Calculated properties

molybdenum mononitride (P6$_{3}$/mmc, #194), neutral carbon interstitial ($\mathrm{C_{i}}$), N-rich environment, 32 atoms per supercell | PET-OMAD-S (machine-learned potential) | defect formation energy: 4.21 eV
Hf2ZrCN2 (P-3m1), (10-10) surface, 5.6 Å film | DFT-PBEsol | γ$_{surf}$: 3.12 J m-2
hexagonal moly disilicide(0001) surface, 13.1 Å thick film | PW91 (remark: doubtful: it includes the strain energy of another functional's geometry) | γ$_{surf}$: 1.96 J m-2
NaBeAs(11$\bar{2}$0) surface (P6$_{3}$/mmc, #194), 9.6 Å thick film | DFT-PBEsol | EA: 3.17 eV